Calculated properties

We ran r2SCAN with HSE06 band edges on the point defect Al_{i} in monoclinic gallium(III) oxide (dopant-favourable growth limit, μ_Al − μ_Al(elemental) = -3.22 eV) (remark: a lower state may be missing; an unsure finite-size correction; not checked against measurements) and found that its formation energy with Fermi level at valence band top (charge +3) is -6.13 eV and its formation energy with Fermi level in mid gap is 0.16 eV.
When the point defect N_{i} in α-quartz silicon dioxide (space group P3221) (global-minimum configuration found for each charge state) is calculated with DFT-HSE06 (remark: not checked against measurements), the change in formation energy at a hydrostatic volume change of -1.5% (charge -1, Fermi level at the valence band top) is -22 meV, the change in formation energy at a hydrostatic volume change of +1.5% (charge -1, Fermi level at the valence band top) is 30 meV, the change in formation energy at -2% biaxial strain in the (001) plane (charge -1, Fermi level at the valence band top) is 23 meV, the change in formation energy at +2% biaxial strain in the (001) plane (charge -1, Fermi level at the valence band top) is 33 meV, the change in formation energy at -1% strain under uniaxial stress along [100] in the most favourable orientation (charge -1, Fermi level at the valence band top) is -31 meV and the change in formation energy at +1% strain under uniaxial stress along [100] in the most favourable orientation (charge -1, Fermi level at the valence band top) is -70 meV.
When a Zn atom (bonded to 4 O; 3.59 Å from the defect) at an O vacancy holding two H (charge 0; as two H on metals; the missing O was bonded to 4 In; nearest metals In at 1.9 Å, In at 2.2 Å, In at 2.4 Å, In at 2.4 Å and Ga at 3.4 Å) in amorphous multicomponent oxide with In, Ga and Zn cations in a mole ratio of 3:1:2 is calculated with DFT-r2SCAN (remark: not checked against measurements; a learned potential made the glass; with the core hole its sign may differ), the initial-state Zn 1s binding-energy shift (relative to its element's mean in the defect-free film) is 0.11 eV and the initial-state Zn 1s binding-energy shift (relative to the same atom without the defect) is -0.15 eV.
We ran r2SCAN with semicore states on an O atom (bonded to 1 In, 1 Ga and 1 Zn at 1.84 to 2.02 Å) in amorphous InGaZnO4 (defect-free, quenched sample 2) (remark: such values missed their lab check; a learned potential made the glass) and found that its quadrupole coupling C_Q of ¹⁷O is 5.35 MHz.
We ran B2GP-PLYP-D3(BJ)//ωB97X-D3(BJ) on the F⁻ + WH2F3⁺ ion-pair channel of gas-phase WH2F4 under electron impact (remark: not checked against measurements) and found that its thermochemical threshold energy at 0 K is 10.06 eV.
When a Si vacancy with added 2 H near the interface of SiO2 on Si(001) (model 3) (3.4 Å into the Si from interface 1) is calculated with HISS (remark: one site in one model; includes a wider rearrangement of the stack; the same calculation in HSE06 missed its lab check), the transition level above valence band of Si (+2/0) is 0.13 eV.
We ran RPBE//rev-vdW-DF2 on the elementary step RuHF4* + H* → RuF4* + H2* on Ru(0001) (remark: this method puts whole depositions too far uphill) and found that its reaction energy (each species adsorbed separately) is 0.43 eV.
We ran r2SCAN+rVV10 on rescaled rev-vdW-DF2 geometries on subsurface interstitial O under the Si-terminated C54-TiSi2(111) surface (axes a < b < c, the most weakly bound atom of an adsorbed layer of 10.3 O atoms/nm² (7 per cell), with the others left on the surface, most stable site up to 2.15 Å deep) (remark: the same calculation in rev-vdW-DF2 missed its lab check on pure metals; the clean surface is partly reconstructed; metastable, as a structure with another adatom moved lies lower; reference state: metastable, as a structure with one of the layer's atoms under the surface lies lower) and found that its energy relative to O on the surface is 0.66 eV.
When Ta(NtBu)(NEt2)3 adsorbed on fluorinated monoclinic ZrO2(-111), with 18.0 F per nm² (coverage 0.56 × 10¹⁴ cm⁻², molecular state) is calculated with r2SCAN+rVV10 (remark: the surface is metastable, as it has a lower form; a bond of the surface opens), the net Bader charge on the adsorbate is 0.41 e and the vacuum level shift on adsorption is -1.73 eV.
We ran PBEsol on HSE06 geometries on the point defect Si_{Hf} in monoclinic hafnia (space group P21/c) (charge -1, spin 1/2, about C1 symmetry, nucleus: O with 3 Hf at 2.07 to 2.13 Å, 2.76 Å from the atom with the most spin) and found that its isotropic ¹⁷O hyperfine coupling a is -42.5 MHz, its axial ¹⁷O hyperfine coupling b (A∥ = a + 2b) is -4.52 MHz, its quadrupole coupling eQVzz/h of ¹⁷O is 0.71 MHz and its net spin on the atom (in its Voronoi cell) is 0.052 electrons.
We ran r2SCAN on r2SCAN+rVV10 geometries on intact adsorbed GaEt3 on hydroxyl-covered (0001) face of alpha-Al2O3 bearing 15.3 bridged OH groups per square nanometre (θ = 0.73 nm⁻²) and found that its shift of the vacuum level by the adsorbate (relative to the adsorbate-free surface) is 0.54 eV.
We ran PBEsol on r2SCAN+rVV10 geometries on Ge-substituted rutile TiO2 (7 Ge_Ti per 8-f.u. cell) (one quasi-random cell, stress-free, space group Immm, the ideal rutile cell's axes a ≤ b) (remark: not checked against measurements) and found that its mean Born effective charge of Ge along a is 4.22 e, its mean Born effective charge of Ge along b is 4.22 e, its mean Born effective charge of Ge along c is 4.56 e, its mean Born effective charge of Ti along a is 5.39 e, its mean Born effective charge of Ti along b is 5.39 e and its mean Born effective charge of Ti along c is 6.28 e.
We ran harmonic transition-state theory on r2SCAN+rVV10//rev-vdW-DF2 on the reaction Mo(N(CH3)2)4* → Mo(CH3NCH2)(N(CH3)2)3* + H* on Mo(110) precovered with 4.6 O per nm² (1.75 nm² cell) (remark: the same calculation in rev-vdW-DF2 missed its lab check on clean surfaces' barriers; may be too fast, as any rise to the separated fragments isn't counted) and found that its log10 of the forward rate constant in s⁻¹ (200 °C) is 8.6, its log10 of the forward rate constant in s⁻¹ (300 °C) is 9.4, its log10 of the forward rate constant in s⁻¹ (400 °C) is 9.9 and its log10 of the reaction probability per collision from the gas (300 °C, if the layer doesn't block it) is 0.0.
When the formation of Ta(NH2)(HI)I* from Ta(NH3)I2* on the N-terminated (10-11) facet of ε-phase TaN is calculated with r2SCAN+rVV10//rev-vdW-DF2 (remark: this method puts whole depositions too far uphill), the reaction energy (each species adsorbed separately) is 1.50 eV.
We ran transition-state theory on r2SCAN+rVV10 on the reaction Hf(OtBu)4 → Hf(OtBu)3* + OtBu* (Hf(OtBu)4 = tetrakis(tert-butoxo)hafnium) at a full inhibitor layer of 3-hexyne (bound by hexyne → C6H9* + ½ H2; 3.4 per nm²) on bare W(110) (1.48 nm² cell, gas at 10 Pa) (remark: not checked against measurements; a surface atom is drawn up, over an unknown barrier; from a constrained structure, not a true saddle; the final products' energy is unknown; with estimated vibrations) and found that its log10 of the net rate per site in s⁻¹, ignoring competing reactions (150 °C) is -63.1, its log10 of the net rate per site in s⁻¹, ignoring competing reactions (250 °C) is -52.4 and its log10 of the net rate per site in s⁻¹, ignoring competing reactions (350 °C) is -45.2.
We ran rev-vdW-DF2//r2SCAN+rVV10 on the reaction Ru(dmbd)(CO)3 → Ru(CO)3* + dmbd* (Ru(dmbd)(CO)3 = tricarbonyl(2,3-dimethylbutadiene)ruthenium) at a full inhibitor layer of butanethiol (bound by BuSH → C4H9S* + ½ H2; 5.6 per nm²), less one molecule per cell, on pristine (100) surface of TiN (surface cell area 1.78 nm²) (remark: not checked against measurements; from a constrained structure, not a true saddle; the inhibitors move aside, over an unknown barrier; the reference layer relaxed to a lower form) and found that its transition-state energy (relative to the separated reactants) is 4.69 eV and its shift of the transition-state energy by the inhibitor (inhibited less uninhibited surface, each at its best site) is 5.18 eV.